a-Si<sub>3</sub>N<sub>4</sub> slab terminated by NH<sub>2</sub> (4.3 nm⁻²) and NH (4.3 nm⁻²), reaction BuCCH → C6H10* (in which the surface's Si-N bond parts; BuCCH = 1-hexyne), surface cell area 1.16 nm²
functional: r2SCAN+rVV10
remark: not checked against measurements; its edge-sharing tetrahedra may be unusually reactive; one patch of a glass that a learned potential made; the slab has a lower form
adsorbed-product state energy with respect to the isolated reactants: -1.77 eV

gas-phase dissociative electron attachment e⁻ + Mg(vinyl)Cl → Mg(vinyl) + Cl⁻
functional: B2GP-PLYP-D3(BJ)//ωB97X-D3(BJ)
remark: not checked against measurements
thermodynamic threshold (T = 0 K): 1.31 eV

Mo(C<sub>6</sub>H<sub>6</sub>)<sub>2</sub> on clean TiN(100), coverage 0.86 × 10¹⁴ cm⁻², molecular state
functional: r2SCAN+rVV10
remark: this method missed its lab check
energy of adsorption, negative when adsorption is favorable: -0.91 eV

gas-phase reaction Zr(OiPr)4 + H2S → Zr(OiPr)3(SH) + iPrOH
functional: transition-state theory on PBE0-D3(BJ)
remark: not checked against measurements; the saddle lies below the separated products; the barrier from the reactants' complex may be much higher
base-10 logarithm of the per-molecule reaction rate in s⁻¹ at 200 °C and p(co-reactant) = 100 Pa: 0.6
base-10 logarithm of the per-molecule reaction rate in s⁻¹ at 300 °C and p(co-reactant) = 100 Pa: 0.6
base-10 logarithm of the per-molecule reaction rate in s⁻¹ at 400 °C and p(co-reactant) = 100 Pa: 0.7

low-density non-crystalline InGaZnO<sub>4</sub> (mass density 4.75 g/cm³), O atom (bonded to 2 In and 2 Zn; 2.84 Å from the defect) at an O vacancy holding one H (charge +1; as H on metal; the missing O was bonded to 1 In and 3 Zn; nearest metals Zn at 1.9 Å, In at 1.9 Å, Zn at 2.0 Å, Zn at 3.1 Å and Zn at 3.2 Å)
functional: LAK on r2SCAN geometries
remark: such values missed their lab check; a learned potential made the glass
¹⁷O quadrupolar coupling constant C_Q: -2.34 MHz

5-atom iridium nucleus on the clean monoclinic HfO<sub>2</sub>(-111) surface, before reaction with the surface
functional: rev-vdW-DF2
remark: the same calculation in r2SCAN+rVV10 missed its lab check; the flat form isn't level
energy of the heaped or upright form less the flat-lying form: -0.69 eV

silicon, substitutional sulfur, q = +2, no scattering by free electrons or holes
functional: HSE06 (partly with r2SCAN force constants) + T-matrix and Boltzmann transport
remark: the same calculation in r2SCAN missed its lab check on dopants that give free carriers; from a small supercell, whose images affect the defect strongly
critical defect concentration for a 10% drop in κ<sub>L</sub> at 300 K: 3e+19 cm^-3
critical defect concentration for a 50% drop in κ<sub>L</sub> at 300 K: 5.4e+20 cm^-3

α-cristobalite SiO<sub>2</sub>(101) surface with 4.9 single silanol groups per nm², Si atom (in C4H12N2Si; bonded to 2 N, and to O of the surface) of the adsorbed product of the step O-SiH(NMe2)2* + H → O-Si(NMe2)2* + H2 (earlier: SiH(NMe2)3 binds at O-H and loses NMe2 as HNMe2), θ = 0.61 nm⁻²
functional: HSE06 ΔSCF on r2SCAN+rVV10 geometries
remark: not checked against measurements; the product may have lower forms
core-level Si 2p3/2 binding-energy shift (relative to Si bonded to H and 3 N in gaseous SiH(NMe2)3): 0.83 eV